DFT results

compound  system  theory  remark  shortest distance from the molecule's O to the surface's Cl [Å]  net Bader charge of the adsorbed molecule [e]
surface-chlorinated (-111)-oriented monoclinic HfO2 carrying 2.3 terminally bound and 6.9 bridge-bonded Cl per nm²  Mo(CO)6 adsorbed, 1.31 nm² cell  r²SCAN+rVV10  includes the strain of a crowded layer  3.21  -0.01